Simulation summary

formula	space group	case	method	remark	result
tetragonal Ir1 Nb1	P4/mmm, tetragonal	substitutional chromium impurity at the niobium site, 1 out of 16	DFT (r2SCAN)	-	DOS near E_F (about ±0.4 eV) 0.721 states/eV per atom
tetragonal Co2 Ga2 Ir1 Mn2 Ni1	P4̄m2, tetragonal	-	DFT (r2SCAN)	-	DOS near E_F (about ±0.4 eV) 0.424 states/eV per atom; spin polarization around the Fermi energy 30.26 %; largest on-site spin moment 3.426 Bohr magnetons
CsCl-type ruthenium monosilicide	-	substitutional copper impurity at the ruthenium site, 1 out of 16	DFT (r2SCAN)	-	DOS near E_F (about ±0.4 eV) 0.205 states/eV per atom
HfZr7N8	P-6m2	S substituting for N (site 1 of 4), 12.5% S	WC	-	DOS near E_F (about ±0.4 eV) 0.327 states/eV per atom
orthorhombic Ir2 Si1	Pnma, orthorhombic	substitutional antimony impurity at the silicon site, 1 out of 8	DFT (r2SCAN)	-	DOS near E_F (about ±0.4 eV) 0.483 states/eV per atom
tetragonal Ir1 Ni3	P4/mmm, tetragonal	substitutional indium impurity at the iridium site, 1 out of 8	DFT (PBEsol)	-	DOS near E_F (about ±0.4 eV) 1.667 states/eV per atom; spin polarization around the Fermi energy -17.71 %; net magnetic moment of the simulation cell (spin only) 7.332 Bohr magnetons; largest on-site spin moment 0.550 Bohr magnetons
A15 Mo3Ge	Pm-3n	Sn substituting for Mo, 1 in 24	hybrid DFT (HSE06)	-	DOS near E_F (about ±0.4 eV) 0.425 states/eV per atom
hexagonal YSi₂ (yttrium disilicide)	P6/mmm, hexagonal	substitutional lithium impurity at the silicon site, 2.78% Li doping	DFT (r2SCAN)	-	DOS near E_F (about ±0.4 eV) 0.511 states/eV per atom
hexagonal Al1 C2 Mo1 Ti2	P6₃mc, hexagonal	neutral aluminum vacancy defect, 48 atoms per supercell	N12	-	DOS near E_F (about ±0.4 eV) 0.442 states/eV per atom
anti-ThCr2Si2-type Gd₂BiO₂	-	substitutional cerium impurity at the gadolinium site, 25% Ce doping	hybrid DFT (HSE06)	-	DOS near E_F (about ±0.4 eV) 0.117 states/eV per atom; net magnetic moment of the simulation cell (spin only) 22.06 Bohr magnetons; largest on-site spin moment 6.869 Bohr magnetons
Ba9In4N	P-1	-	r2SCAN+D4	-	DOS near E_F (about ±0.4 eV) 0.957 states/eV per atom
trigonal In3 Ni1 Si2 Y3	P31m, trigonal	neutral nickel antisite on the indium site, 27 atoms per supercell	DFT (PBEsol)	-	DOS near E_F (about ±0.4 eV) 0.456 states/eV per atom
AlB2-type titanium diboride	-	substitutional aluminum impurity at the titanium site, 1 out of 8	DFT (r2SCAN)	-	DOS near E_F (about ±0.4 eV) 0.128 states/eV per atom
monoclinic B1 In4 Sb5	Cm, monoclinic	substitutional gallium impurity at the indium site (site 1 of 2), 1 out of 12	DFT (r2SCAN)	-	DOS near E_F (about ±0.4 eV) 0.055 states/eV per atom
monoclinic C1 N3 Ti6 V2	Cm, monoclinic	substitutional lead impurity at the titanium site (site 1 of 6), 1 out of 18	hybrid DFT (HSE06)	-	DOS near E_F (about ±0.4 eV) 0.428 states/eV per atom
pyrite-type ruthenium oxide	-	-	DFT (PBEsol)	-	DOS near E_F (about ±0.4 eV) 0.533 states/eV per atom
SnGe8C	Cm	-	DFT (PBEsol)	-	DOS near E_F (about ±0.4 eV) 0.142 states/eV per atom
orthorhombic Co1 Ni1 Sb2 Zr2	Fdd2, orthorhombic	-	AM05	-	DOS near E_F (about ±0.4 eV) 0.489 states/eV per atom
tetragonal Ag1 Cu6	I4/mmm, tetragonal	substitutional gold impurity at the silver site, 1 out of 5	DFT (r2SCAN)	-	DOS near E_F (about ±0.4 eV) 0.281 states/eV per atom
cubic Al1 Zn7	Fm3̄m, cubic	neutral aluminum vacancy defect, 32 atoms per supercell	TM	doubtful	DOS near E_F (about ±0.4 eV) 0.336 states/eV per atom
triclinic Hf1 Nb1 Te8 Zr2	P1̄, triclinic	neutral tellurium antisite on the zirconium site, 24 atoms per supercell	optB88-vdW	-	DOS near E_F (about ±0.4 eV) 0.436 states/eV per atom
tetragonal Ge2 Ni3 Pt1 Si2	P4mm, tetragonal	-	DFT (PBEsol)	-	DOS near E_F (about ±0.4 eV) 0.305 states/eV per atom
Hf3Rh2In3	P31m	Sn substituting for In, 1 in 18	DFT (PBEsol)	-	DOS near E_F (about ±0.4 eV) 0.451 states/eV per atom
ZrTi3Nb3	P21/m	-	hybrid DFT (HSE06)	-	DOS near E_F (about ±0.4 eV) 0.996 states/eV per atom
Mg3Ga	R-3m	Si substituting for Ga (site 1 of 2), 1 in 8	DFT (r2SCAN)	-	DOS near E_F (about ±0.4 eV) 0.353 states/eV per atom
tetragonal Au1 Sn1 Sr1 Zn2	I4mm, tetragonal	neutral strontium vacancy defect, 25 atoms per supercell	hybrid DFT (HSE06)	-	DOS near E_F (about ±0.4 eV) 0.336 states/eV per atom
tetragonal Cr1 Pd6 Pt1	P4/mmm, tetragonal	substitutional gallium impurity at the platinum site, 1 out of 4	r2SCAN+SOC	-	DOS near E_F (about ±0.4 eV) 1.196 states/eV per atom; largest on-site spin moment 3.513 Bohr magnetons; highest atom-resolved orbital moment m_L in absolute value 0.077 Bohr magnetons
Sc5Ru4Rh	P4/mmm	Zr substituting for Sc (site 2 of 3), 1 in 20	r2SCAN+SOC	-	DOS near E_F (about ±0.4 eV) 0.689 states/eV per atom
cubic P4 Pa3	I4̄3d, cubic	substitutional selenium impurity at the phosphorus site, 1 out of 16	OFR2	-	DOS near E_F (about ±0.4 eV) 1.451 states/eV per atom
Ba2Zn7In	C222	Sr substituting for Ba, 1 in 6	DFT (r2SCAN)	-	DOS near E_F (about ±0.4 eV) 0.535 states/eV per atom
CaRu2BGe2	P4/mmm	-	WC	-	DOS near E_F (about ±0.4 eV) 0.375 states/eV per atom
monoclinic Au6 Mg1 Zn5	C2/m, monoclinic	neutral carbon interstitial, 24 atoms per supercell	BEEF-vdW	-	DOS near E_F (about ±0.4 eV) 0.272 states/eV per atom